amorphous indium germanium oxide (In:Ge = 5:1 in atomic ratio) with interstitial hydrogen, N = 155 atoms, sample 1
functional: r2SCAN meta-GGA
remark: a learned potential made the glass; not checked against measurements
average energy across every O site relative to the most stable form found, +1 charge state: 0.51 eV
std. dev. of E over all O sites, charge state +1: 0.29 eV